Computed values

| compound | symmetry | case | functional | remark | result |
|---|---|---|---|---|---|
| Co3NiSiGe | P3m1 | - | SevenNet-0 (machine-learned potential) | - | C$_{44}$ 34.45 GPa |
| ordered In$_{0.5}$Ga$_{0.5}$Sb | P3m1 | - | DFT-PBEsol | - | lowest zone-centre optic mode frequency (negative when imaginary) 30.67 cm⁻¹ |
| YScSi2O7 | C2 | -0.75% biaxial strain in the (001) plane | DFT-PBE | - | directionally averaged hole effective mass (harmonic mean) 2.529 m_0; elastic strain energy 1.076 meV/atom; avg. in-plane stress (+ = tension) -1.650 GPa |
| Cd$_6$HgTe$_7$ | R3m | - | r2SCAN+D3(BJ) | - | theoretical smallest direct gap 0.596 eV |
| PbSSnTe | P4/mmm | - | PET-OMat-S (machine-learned potential) | without LO-TO splitting | highest phonon wavenumber at q = 0 (without LO–TO splitting) 90 cm⁻¹ |
| tantalum dioxyfluoride (TaO$_2$F) | P4$_2$/mmc | ε$_{biax}$ = -2.4% in the (100) plane, all other strains zero | PET-MAD-S 1.6 (machine-learned potential) | - | elastic strain energy 33.51 meV/atom; avg. in-plane stress (+ = tension) -16.00 GPa |
| ordered Sn$_{0.1875}$Si$_{0.3125}$Ge$_{0.5}$ | Pmm2 | - | PW91 | - | mean atomic volume 25.3 A^3/atom |
| CeNiSn | P6$_3$/mmc | 0.5 GPa | DFT-r2SCAN | - | dilatation ΔV/V -0.608 % |
| SICl | R-3 | - | PBE0@PBE | - | theoretical bandgap energy 2.64 eV |
| Pb2HfNbO6 | P4/mmm | - | MACE-MPA-0 (machine-learned potential) | - | mean atomic volume 14.1 A^3/atom |
| CoFe$_2$Pd | P3m1 | at the lattice parameters of MnFe$_2$Co | DFT-PBEsol | doubtful | net spin moment 0.22 μB/atom |
| CdHgSe2 | P3m1 | +0.5% biaxial strain in the (0001) plane | PET-MAD-S 1.6 (machine-learned potential) | - | mean atomic volume 29.5 A^3/atom |